DFT results

Crystal & Symmetry & Case & Theory & Remark & Calculated electronic band gap [eV] \\
\hline
perovskite YbKF₃ & - & - & r2SCAN+rVV10 & 4f levels left out & 7.15 \\
InCu₂TlCl₆ & R3̄ & -2.25% uniaxial strain along [11-20] & evGW0@PBEsol & - & 3.27 \\
NbTaLu₂N₄O₂ & Pm & - & HSE & - & 3.59 \\
NbCu2Co & P4/mmm & - & optB86b-vdW+SOC & - & 0.00 \\
Ga₂MgTe₄ & Ama2 & - & HSE & - & 0.98 \\
H2Ca2O3 & P-3m1 & -1.6% uniaxial strain along [11-20] & LDA & - & 3.85 \\
Hg₂Zn₃MgS₆ & P1 & - & HSE & - & 2.36 \\
Ni₄Te₃SO₄ & I4mm & no spin & GGA-PBEsol & - & 0.00 \\